With r²SCAN, we obtain for NaFe(BF4)F2 in P2/c, No. 13 (remark: the magnetic order is undecided) a net magnetization of 0.44 μB per atom.
With r²SCAN, we obtain for LiCu4FeO8 in P2/m a net magnetization of 0.00 μB per atom.
Calculations on PdSnF8 in Imm2, No. 44 with r²SCAN+rVV10 yield a net magnetization of 0.00 μB per atom.
Calculations on RbIr4Sb2 in Cmmm with r²SCAN+rVV10 yield a net magnetization of 0.00 μB per atom.
Calculations on Fe2ScVO6 in R3 with r²SCAN+U yield a net magnetization of 1.20 μB per atom.
With r²SCAN+rVV10, we obtain for AuClF in P-1 a net magnetization of 0.00 μB per atom.
With r²SCAN+rVV10, we obtain for Li4CuAlSe4 in P21/m a net magnetization of 0.00 μB per atom.
With r²SCAN+rVV10, we obtain for hexagonal Li3P in P63/mmc a net magnetization of 0.00 μB per atom.
With r²SCAN+rVV10, we obtain for OsBi4Br2 in C2/m a net magnetization of 0.00 μB per atom.
Calculations on K2HgTe2 in I4/mmm with r²SCAN+rVV10 yield a net magnetization of 0.00 μB per atom.
With PBE, we obtain for MnV2O6 in I4/mmm a net magnetization of 0.00 μB per atom.
Calculations on LaAuAs in P4/nmm, No. 129 with r²SCAN yield a net magnetization of 0.00 μB per atom.
Calculations on KNaS in Pnma, No. 62 with r²SCAN+rVV10 yield a net magnetization of 0.00 μB per atom.
Calculations on GdPt5B2 in C2/m, No. 12 with r²SCAN (remark: the magnetic order is undecided) yield a net magnetization of 0.00 μB per atom.
Calculations on K4Se3 in R-3m, No. 166 with r²SCAN+rVV10 yield a net magnetization of 0.00 μB per atom.
Calculations on Pt5Bi4Te2 in P-3m1, No. 164 with r²SCAN+rVV10 yield a net magnetization of 0.00 μB per atom.
With PBE, we obtain for YFe4B4 in P42/n, No. 86 a net magnetization of 0.09 μB per atom.
Calculations on Gd2Ir2CuSi3 in Amm2 with r²SCAN (remark: the magnetic order is undecided) yield a net magnetization of 0.00 μB per atom.
With r²SCAN, we obtain for V2MoSi in P42/mmc, No. 131 a net magnetization of 0.00 μB per atom.
With r²SCAN+rVV10, we obtain for NaLiBe2F6 in C2/c a net magnetization of 0.00 μB per atom.
Calculations on Nb(BF4)F4 in Pmmn with r²SCAN yield a net magnetization of 0.00 μB per atom.
With r²SCAN+U+rVV10, we obtain for LiMnTiI6 in R3 (remark: the magnetic order is undecided) a net magnetization of 0.67 μB per atom.
With r²SCAN+rVV10, we obtain for Fr2SnAs2 in Ibam, No. 72 a net magnetization of 0.00 μB per atom.
Calculations on NaLiTa2O6 in R3, No. 146 with r²SCAN yield a net magnetization of 0.00 μB per atom.
Calculations on Li2FeVO4 in Imm2 with HSE06 yield a net magnetization of 0.00 μB per atom.
With r²SCAN, we obtain for Eu6N3I2Cl in P-3m1, No. 164 (remark: the magnetic order is undecided) a net magnetization of 3.50 μB per atom.
With r²SCAN, we obtain for BaCuAl4Ge2 in P4/mmm, No. 123 a net magnetization of 0.00 μB per atom.
With r²SCAN, we obtain for indium(III) antimonide (InSb) in Cmcm, No. 63 a net magnetization of 0.00 μB per atom.
With r²SCAN+U, we obtain for Sr2NiRhO6 in C2/m, No. 12 a net magnetization of 0.10 μB per atom.
With r²SCAN+U, we obtain for strontium manganite (SrMnO3) in Pnma, No. 62 a net magnetization of 0.00 μB per atom.
With r²SCAN+rVV10, we obtain for Ca2Bi2TeCl5 in R-3m, No. 166 a net magnetization of 0.00 μB per atom.
Calculations on Ba3SiO3 in Cmce, No. 64 with r²SCAN yield a net magnetization of 0.00 μB per atom.